Simulation summary

Within r2SCAN+SOC, the (110) surface plane of LaScAgGa [No. 216] (10.1 Å film) is found to have a density of states within about 0.2 eV of the Fermi level of 0.811 states/eV per atom.
The (110) surface of Mg2AuSn [P4/mmm] (11.5 Å film) was studied in r2SCAN (remark: doubtful), where its density of states within about 0.2 eV of the Fermi level equals 0.379 states/eV per atom.
The (10-10) surface plane of Mg2Tl [No. 189] (21.1 Å film) was studied in PBEsol, where its density of states within about 0.2 eV of the Fermi level equals 0.381 states/eV per atom.
Within BEEF-vdW, the (110) surface plane of Hf3SiC [No. 63] (9.7 Å film) is found to have a density of states within about 0.2 eV of the Fermi level of 0.633 states/eV per atom.
Within PBEsol, the (11-20) surface plane of Ti6GaN [No. 148] (3.8 Å film) is found to have a density of states within about 0.2 eV of the Fermi level of 1.422 states/eV per atom.
Within PBEsol, Ti4C3Bi [R-3m] is found to have a density of states within about 0.2 eV of the Fermi level of 0.694 states/eV per atom.
Within HSE06, the (10-10) surface plane of WNi2 [No. 191] (7.0 Å film) is found to have a density of states within about 0.2 eV of the Fermi level of 0.696 states/eV per atom.
Within r2SCAN+D4, InAuSb2 [P3m1] is found to have a density of states within about 0.2 eV of the Fermi level of 0.541 states/eV per atom and a mean Fermi velocity of 6.417 10⁵ m/s.
Nb4W3Mo2 [No. 164] was studied in r2SCAN+SOC, where its density of states within about 0.2 eV of the Fermi level equals 0.517 states/eV per atom.
MnNi3 [No. 139] was studied in GAM, where its density of states within about 0.2 eV of the Fermi level equals 0.874 states/eV per atom, its spin polarisation near the Fermi level equals -58.80 % and its largest spin moment on one atom equals 3.525 μB. When MnNi3 (Pm-3m) is measured, the ordered moment is 3.18 μB (for Mn, ordered alloy, average Mn moment).
A (010)-oriented slab of RhCu5 (about 7 Å thick, with Ni for the outermost Cu) was studied in HSE06, where its density of states within about 0.2 eV of the Fermi level equals 0.233 states/eV per atom, its spin polarisation near the Fermi level equals -12.49 % and its largest spin moment on one atom equals 1.114 μB.
Within HSE06, a (001)-oriented slab of Nb8Pd (about 14 Å thick ({110} on the underlying cubic axes)) is found to have a density of states within about 0.2 eV of the Fermi level of 0.849 states/eV per atom.